Computed values

| Formula | Case | Method | Remark | Energy change on co-adsorbing the two unreacted molecules (negative means bound) [eV] | E(separated products) − E(separated reactants) [eV] | Reaction energy from separated reactants to adsorbed products [eV] | Desorption energy E<sub>des</sub> of both gas-phase products [eV] |
|---|---|---|---|---|---|---|---|
| β-Si3N4(0001) with 6.0 NH2 and 6.0 NH per nm² | etch step (*N)HfF3 + HF(g) + H2O(g) → *NH + HfF4(g) + H2O(g) (HF breaking the last Hf-N back bond, with H2O as the proton's relay; once the site has reacted with 2 HF; Hf in place of the reacting Si atom; the site also has a dative bond to *NH2), 1.50 nm² cell | r²SCAN+rVV10 | not checked against measurements | -1.58 | 0.54 | -2.25 | 2.78 |